## the reaction MoCl5* + Si* → MoCl4* + SiCl* on Mo/Si-terminated tetragonal MoSi2(110)
rev-vdW-DF2 results
Mo-Cl distance in the transition state (breaking bond): 3.80 Å
Cl-Si distance in the transition state (forming bond): 2.39 Å
magnitude of the transition state's imaginary frequency (rigid slab): 36 cm-1
net Bader charge on the adsorbate in the transition state: -1.07 e
zero-point correction to the forward barrier: -0.01 eV